Simulation summary

Calculations on LiMnNbO₄ (Imma) with r2SCAN (remark: not the ground state) yield a DOS within ~0.4 eV of EF of 0.271 states/eV per atom, an electron spin polarization in an energy window around EF of 33.87 % and a largest local magnetic moment (spin contribution) of 4.065 Bohr magnetons.

With r2SCAN, we obtain for OsFe3B8 (Amm2) a DOS within ~0.4 eV of EF of 0.306 states/eV per atom.

With LDA, we obtain for MnP-type PdSi (Pnma) a DOS within ~0.4 eV of EF of 0.265 states/eV per atom.

With r2SCAN, we obtain for TiNbN₂ (C2/m) a DOS within ~0.4 eV of EF of 0.405 states/eV per atom.

Calculations on Na5InGe2 (P21/m) with PBE+D3 (remark: doubtful: the average over energy may be far from the value at the Fermi level itself, and can even change the other way) yield a DOS within ~0.4 eV of EF of 0.169 states/eV per atom.

With PBE, we obtain for VHfTaC₃ (P3̄m1) (P3̄m1 configuration, 33% heteroatomic pairs) a DOS within ~0.4 eV of EF of 0.344 states/eV per atom.

Calculations on CoZrN₂Cl (F222) (+3.6% equibiaxial strain in (001)) with PBEsol yield a DOS within ~0.4 eV of EF of 0.574 states/eV per atom, a largest local magnetic moment (spin contribution) of 1.759 Bohr magnetons and a mean in-plane stress (negative in compression) of 4.150 GPa.

Calculations on Al₃B₃N₄As₂ (P3m1) (fixed Al₃B₃N₄P₂ cell) with PBE+D3(BJ) yield a DOS within ~0.4 eV of EF of 0.124 states/eV per atom.

Calculations on PtMo₃Te₈ (Pmm2) ((010)-plane biaxial strain: +1.5%, cell clamped out of plane) with rVV10 yield a DOS within ~0.4 eV of EF of 0.424 states/eV per atom, a ΔE vs. the undeformed cell of 4.385 meV/atom and a mean in-plane stress (negative in compression) of 1.699 GPa.

With LDA, we obtain for Ta₄SnSe₁₀ (R3m) (+1.2% equibiaxial strain in (0001)) a DOS within ~0.4 eV of EF of 0.639 states/eV per atom.

With PBE, we obtain for CsTe₂O₆ (Fd3̄m) (fixed CsSe₂O₆ cell) a DOS within ~0.4 eV of EF of 0.095 states/eV per atom.

Calculations on Co₃Ni₂Si₁₀ (C2/m) (-3% uniaxial deformation along [100], cell otherwise fixed) with LDA yield a DOS within ~0.4 eV of EF of 0.206 states/eV per atom, a ΔE vs. the undeformed cell of 12.17 meV/atom and a uniaxial stress (tension positive) of -11.09 GPa.